Calculated properties

1. SrGeF6 [Fm-3m]: HSE theoretical band gap 8.66 eV